DFT results

one Mo atom on free-standing monolayer h-BN with a single B vacancy | RPBE on r2SCAN+rVV10 geometries (remark: the same calculation in r2SCAN+rVV10 missed its lab check) | E_bind at the most favourable binding site, free-atom reference, positive when bound: 8.86 eV | energy of the transition state for crossing the sheet, with the free atom as zero: -6.74 eV | most favorable site energy, adatom on the perfect sheet as reference: -8.99 eV | energy relative to an adatom on the pristine sheet at the transition state for passing through: -6.87 eV